Simulation summary

The band of the O-H stretch of hydrogen-bonded OH bonded to Si (the higher in wavenumber of 2 such; one mode per cell) at the reacting site after the step O-H* + O-Hf(C5H5)(NMe2)2* → (O)2Hf(C5H5)(NMe2)* + HNMe2 (earlier: HfCp(NMe2)3 binds at O-H and loses NMe2 as HNMe2) on OH-terminated amorphous SiO2 (4.1 OH nm⁻²) (lateral cell size 1.5 nm²) was studied in rev-vdW-DF2 (remark: not checked against measurements; one small patch, and a learned potential made the glass; the product may have lower forms), where its infrared intensity per cell for polarization perpendicular to the surface equals 19 km/mol. The removal of one surface atom as SiI4(g) on mixed H/I-terminated Si(111), made from the one-H-per-top-Si-atom surface by replacing 5.2 H per nm² with I (lateral cell area of 1.15 nm²) was studied in rev-vdW-DF2//r²SCAN+rVV10 (remark: not checked against measurements; an upper bound), where its lowest removal energy found among the sites, with any ligands supplied by the surface equals 6.64 eV. the reaction Si(SiH3)2(OH)-SiH3 + HF2⁻ (Si-Si cleavage, aqueous, Si cluster model) (4 additional explicit waters, etchant concentration 1 mol/L, associative mechanism, alternative to the lowest-energy path located) was studied in r²SCAN-D4/SMD//B3LYP-D4 (remark: this method missed its lab check), where its Gibbs energy of activation at 25 °C taken as the largest increase from the reactants or any preceding minimum equals 72.7 kJ/mol. vacancy-compensated Gd-doped Pca2₁ Hf0.5Zr0.5O2, Gd on 6.25% of cation sites and vacancies on 1.56% of O sites ((001) film, 0% biaxial strain, Hf15Zr15Gd2O63 SQS cell, homogeneous polarization switching with polar and spacer layers interchanged) was studied in HSE06 on r²SCAN+rVV10 geometries (remark: not checked against measurements), where its polarization switching barrier equals 46.5 meV per formula unit. The reaction Sn(acac)4* → Sn vacancy + Sn(acac)4(g) at a top Sn atom (originally bonded to 5 O and 1 F) on rutile-structured SnO2(110) after surface fluorination to 9.3 F/nm² (lateral cell area of 1.29 nm²) was studied in HSE06-D3(BJ)//r²SCAN+rVV10 (remark: not checked against measurements; a state may be metastable; crowded by its periodic images; sensitive to the slab's thickness), where its desorption energy (E_des) of the etch product equals 3.14 eV. Within RPBE//rev-vdW-DF2, CH3NC(CH3)NCH2(a) → CH3NC(CH3)NCH(a) + H(a) on RhAl(110)-Al/Rh is found to have a transition-state energy relative to the adsorbed reactant of 0.74 eV and an energy of the activated complex relative to the reactant in the gas phase of -0.40 eV. Within r²SCAN on r²SCAN+rVV10 geometries, a free-standing (-111) slab of monoclinic (P21/c) Hf0.5Zr0.5O2 with 6 cation layers (Hf and Zr in alternate planes, bare, doped with 1 Ge for Hf per 44 Å² cell, dopants in the second cation layer) (remark: the same calculation in r2SCAN+rVV10 missed its lab check) is found to have a segregation energy from the film's middle (negative if favorable) of -0.032 eV per Ge. Within ωB97M-V/C-PCM//B3LYP-D4, the aqueous cleavage of the In-O bond of In(OH)2(H2O)-OZn(OH)(H2O)2 (a cluster model of an oxide of In, Ga, Zn or Sn, such as IGZO or ITO) by acid hydrolysis with H3O⁺ (with 3 extra water molecules treated explicitly, 1 mol L⁻¹ etchant, via hydrolysis) (remark: this method missed its lab check; the change with temperature is unreliable; the metal has fewer neighbors than in many solids, so may react far more easily than its film; the metal may hold too few waters; ωB97M-V's barriers on metals are below measured ones; forms with a further bridge, which can be much lower, were left out) is found to have a log10 of the reaction rate per bond in 1/s from the Eyring equation at 80 °C with 1 M etchant of 4.6 and a log10 of the reaction rate per bond in 1/s from the Eyring equation at 160 °C with 1 M etchant of 5.9. one Ne atom on free-standing monolayer 1H-WS2 with two S vacancies, one in each face and as close as they can be was studied in rev-vdW-DF2 on r²SCAN+rVV10 geometries (remark: r2SCAN+rVV10 missed its lab check on the few such cases measured; bonds of the sheet break open; new bonds form within the sheet; partly strain, at r2SCAN+rVV10's lattice constant), where its permeation transition-state energy relative to the gas phase equals 6.77 eV and its translocation barrier measured from the physisorption minimum equals 6.83 eV. Within r²SCAN+rVV10, a shorted FeCAP made of (111)-oriented Pca21 Hf0.5Zr0.5O2 and Ru(0001) electrodes (6 cation planes thick, ordered alloy, hcp Ru strained to fit the film, abrupt single-domain model, polarization counted from cubic fluorite, with 1/2 N added for each outermost cation at its top interface, polarized toward the top interface, at the interface that the polarization points toward) (remark: not checked against measurements) is found to have a maximum O–cation rumpling at the film's termination (positive for O outward) of 0.95 Å. a shorted capacitor of wurtzite AlN (0001) between Ti-ended TiN(111) electrodes (10 cation planes thick, rock-salt TiN strained to fit the film, abrupt single-domain model) was studied in RPBE on r²SCAN+rVV10 geometries (remark: the same calculation in HSE06 missed its lab check; sensitive to spin), where its electron barrier height for polarization directed away from the interface equals 1.83 eV, its conduction-band offset from the electrode Fermi level (P toward the interface) equals 2.20 eV, its hole SBH at the interface on the tail side of the polarization vector equals 2.52 eV and its hole barrier height for polarization directed toward the interface equals 2.15 eV. adsorbed SiHI2 on Si-terminated Mo3Si(110) was studied in r²SCAN+rVV10//rev-vdW-DF2 (remark: the same calculation in rev-vdW-DF2 missed its lab check; some starts fell apart, so it may be short-lived), where its E_form (ref. HI(g), SiH4(g), H2(g)) equals -3.30 eV.